## Ag2MgSe4Si [I-4]
strained cells' stresses (r2SCAN+rVV10) results
longitudinal modulus, as AMSET was given it: 71 GPa

## KSn [I4_1/acd]
r²SCAN results
lattice thermal conductivity in its best direction at 300 K by the Boltzmann equation in r2SCAN: 0.40 W/(m K)

## Ba3O6Se [R-3]
HSEsol results
remark: without LO-TO splitting
highest zone-center phonon: 745 cm⁻¹

## Co3Fe [Pm-3m]
r²SCAN results
share of the positive part of the expansion at 300 K that modes with a negative Grüneisen parameter cancel, by r2SCAN: 0.00 %
mean linear thermal expansion at 300 K in the full quasi-harmonic approximation by r2SCAN: 11.7 10⁻⁶/K